First-principles data

Q: What does r2SCAN+rVV10 give for MoCoCaSrO6 (space group I-4) (remark: doubtful: it includes the strain energy of another functional's geometry)?
A: The formation energy is -2.59 eV atom⁻¹.

Task: estimate the r2SCAN+D3(BJ)-ATM result for HfTaVC2 (space group R3m).
Answer: formation energy -0.69 eV atom⁻¹

Task: estimate the LDA result for monoclinic strontium orthosilicate (remark: doubtful: it includes the strain energy of another functional's geometry).
Answer: formation energy -3.41 eV atom⁻¹
In the lab, it shows a formation enthalpy of -2329 kJ/mol (monoclinic).

Q: What does PBEsol give for intermetallic NiFe (space group I41/amd)?
A: The formation energy is -0.01 eV atom⁻¹.

Task: estimate the r2SCAN+rVV10 result for the sodium rhodium fluoride NaRhF6 (space group Fm-3m) (remark: doubtful: it includes the strain energy of another functional's geometry).
Answer: formation energy -1.97 eV atom⁻¹

Q: What does r2SCAN+D3(BJ) give for a nanosheet of indium gallium selenide InGaSe3 (space group C2/m) (number of layers: 1)?
A: The formation energy is -0.57 eV atom⁻¹.

Q: What does HSE06 give for SnAg2STe2 (space group Cmc21)?
A: The formation energy is -0.23 eV atom⁻¹.

Q: What does PET-OMat-S (machine-learned potential) give for intermetallic MgZrCo2 (space group Fm-3m)?
A: The formation energy is -0.19 eV atom⁻¹.

Task: estimate the HSE06 result for intermetallic Au3Sn4 (space group C2/m) (remark: doubtful: it includes the strain energy of another functional's geometry).
Answer: formation energy -0.10 eV atom⁻¹

Task: estimate the HSE06 result for Pb2Ru2YLaSi2 (space group P-1).
Answer: formation energy -0.77 eV atom⁻¹

Q: What does rev-vdW-DF2 give for a sheet of CoPtSe4 (space group C2/m) (1 layer)?
A: The formation energy is -0.19 eV atom⁻¹.

Q: What does PBEsol give for Cu4Al (space group P21/m)?
A: The formation energy is -0.17 eV atom⁻¹.

Q: What does r2SCAN+SOC give for ZnMgSi2Sb2As2 (space group C2)?
A: The formation energy is -0.17 eV atom⁻¹.

Q: What does PBEsol give for CsScCdBr6 (space group P312)?
A: The formation energy is -1.61 eV atom⁻¹.

Task: estimate the rev-vdW-DF2 result for Ge2TeSe6 (space group C2/m).
Answer: formation energy -0.07 eV atom⁻¹

Q: What does PBEsol give for intermetallic Ti2In (space group P63/mmc)?
A: The formation energy is -0.16 eV atom⁻¹.